Computed values

## triclinic Cu5 Ge1 Pt4(100) surface (space group P-1, #2), 8.5 Å thin film
r²SCAN+rVV10+SOC results
electronic DOS in a window of about ±0.2 eV centered on the Fermi energy: 0.394 states/eV per atom

## monoclinic Nb2 Pt5 Rh5 (space group C2/m, #12)
DFT-PBEsol results
formation energy: -0.5 eV atom⁻¹

## monoclinic Ba4 Cl1 I1 N2 (space group C2/m, #12)
DFT (r2SCAN) results
remark: doubtful
mh* (harmonic average over directions): 1.697 m_0

## hexagonal Co3 Ni1(0001) surface (space group P6_3/mmc, #194), 7.9 Å thin film
PBEsol+DMFT results
long-time d-shell moment in the paramagnet (maximum over sites): 1.133 μB
instantaneous d-shell moment (maximum over sites): 1.722 μB
quasiparticle mass enhancement: 2.777

## tetragonal Ba1 La8 Mg2 Sr1 (space group I4/mmm, #139)
r²SCAN+SOC results
electronic DOS in a window of about ±0.4 eV centered on the Fermi energy: 1.318 states/eV per atom

## tetragonal Ge2 La2 Pd5 (space group P4/mmm, #123), neutral antisite germanium on the palladium sublattice (14-fold site), 36-atom cell, chemical potentials of the pure elements
SevenNet-l3i5 (machine-learned potential) results
formation enthalpy: 0.6 eV

## CoPdZn6 (space group P4/mmm), Pt substituting for Pd, 1 in 4
DFT-PBEsol results
remark: doubtful: it relaxed to a cell whose proportions differ from the given one's by over 8%
substitutional energy: 0.0 eV

## V2MoCr (space group P4/mmm), neutral Cr vacancy, 32-atom cell
N12 results
electronic DOS in a window of about ±0.4 eV centered on the Fermi energy: 1.017 states/eV per atom

## monoclinic Ag1 Au3 La4 (space group Pm, #6), zinc substitutional on silver, 1 out of 4
MACE-MPA-0 (machine-learned potential) results
substitutional energy: 0.0 eV

## BaSr4Zn (space group P4/mmm), Al substituting for Zn, 1 in 4
r²SCAN+SOC results
electronic DOS in a window of about ±0.4 eV centered on the Fermi energy: 1.142 states/eV per atom

## orthorhombic Ba1 Se2 Zn1 (space group Pnma, #62)
DFT (r2SCAN) results
electron effective mass m*: 0.47 m_0

## D019 Ti3Sn (space group P63/mmc), Pt substituting for Sn, 16.7% Pt
MS0 results
remark: doubtful: the average over energy may be far from the value at the Fermi level itself, and can even change the other way
electronic DOS in a window of about ±0.4 eV centered on the Fermi energy: 1.100 states/eV per atom

## monoclinic Ba2 Hf2 O8 Zr1 (space group C2/m, #12)
DFT (r2SCAN) results
formation energy: -3.7 eV atom⁻¹

## cubic Al1 N1 Y3 (space group Pm-3m, #221), indium substitutional on aluminum, 1 out of 8
r²SCAN+SOC results
substitutional energy: -0.6 eV

## hexagonal Al1 Nb1 Ni2 (space group P6_3/mmc, #194)
hybrid DFT (HSE06) results
remark: doubtful: it includes the strain energy of another functional's geometry
formation energy: -0.5 eV atom⁻¹

## monoclinic Al1 As6 In5 (space group Pm, #6), neutral antisite arsenic on the indium sublattice (site 3 of 5), supercell of 24 atoms
hybrid DFT (HSE06) results
calculated E_gap (HOMO-LUMO): 0.000 eV

## cubic Sn3 Y4 (space group I-43d, #220), neutral antisite tin on the yttrium sublattice, supercell of 28 atoms
BEEF-vdW results
electronic DOS in a window of about ±0.4 eV centered on the Fermi energy: 0.509 states/eV per atom

## trigonal Ba1 La1 Si2 Zn2 (space group P-3m1, #164), magnesium substitutional on zinc, 1 out of 8
vdW-DF2 results
remark: doubtful: it includes the strain energy of another functional's geometry
substitutional energy: 0.4 eV

## RuNi4Al5 (space group C2/m)
DFT-PBEsol results
remark: without LO-TO splitting
highest optical phonon frequency at Γ: 385 cm⁻¹

## Zn2Sn2NAs3 (space group C2), Ge substituting for As (site 1 of 2), 1 in 12
DFT (r2SCAN) results
total magnetization of the cell: 0.994 μB
highest spin moment of any atom: 0.235 μB

## monoclinic Mn3 Na1 O6(010) surface (space group C2/m, #12), 12.6 Å thin film
MACE-MPA-0 (machine-learned potential) results
E_surf: 1.1 J/m^2

## trigonal Pb2 S2 Sn1 Te1 (space group P-3m1, #164)
DFT-PBEsol results
formation energy: -0.4 eV atom⁻¹

## tetragonal Al2 Ca1 Cu2(100) surface (space group I4/mmm, #139), 4.1 Å thin film
DFT-PBEsol results
calculated energy band gap: 0.0 eV

## BaAu11Zn (space group P-1), neutral N interstitial, 26-atom cell
DFT (r2SCAN) results
electronic DOS in a window of about ±0.4 eV centered on the Fermi energy: 0.280 states/eV per atom

## monoclinic Cu4 Hf3 Si4 (space group C2/m, #12), neutral hydrogen interstitial, supercell of 33 atoms
DFT (r2SCAN) results
electronic DOS in a window of about ±0.4 eV centered on the Fermi energy: 0.360 states/eV per atom

## monoclinic Pt2 S3 Se5 V2 (space group Cm, #8), chlorine substitutional on sulfur (site 2 of 3), 1 out of 6
HSE06+D3(BJ) results
calculated widest gap in the density of states around EF: 0.382 eV
calculated E_gap (HOMO-LUMO): 0.382 eV
total magnetization of the cell: 5 μB
highest spin moment of any atom: 1.908 μB

## Cd3ZnS4 (space group R3m), (11-20) surface, 4.0 Å film
hybrid DFT (HSE06) results
E_surf: 0.3 J/m^2

## cubic titanium orthosilicate (space group F-43m, #216)
DFT-PBEsol results
isotropic shear modulus μ (Hill approximation): 25.94 GPa
Young's modulus E in the Hill approximation: 72.45 GPa
elastic stiffness c11: 139.5 GPa
elastic stiffness c12: 105.1 GPa

## BaRh2In (space group P63/mmc), (10-10) surface, 12.0 Å film
BEEF-vdW results
electronic DOS in a window of about ±0.2 eV centered on the Fermi energy: 0.698 states/eV per atom

## orthorhombic Ga1 Ni2 Y2(100) surface (space group Immm, #71), 6.2 Å thin film
HSE12s results
calculated energy band gap: 0.0 eV

## NiAgCu2 (space group R3m), (11-20) surface, 3.9 Å film
EAM (force field) results
E_surf: 1.5 J/m^2

## RbErO2 (space group R-3m), (11-20) surface, 3.4 Å film
DFT-PBEsol results
ionisation energy: 3.1 eV